Hf2TaO2N3 [#63] / HSE06 / calculated smallest direct band-gap energy Eg,dir: 3.02 eV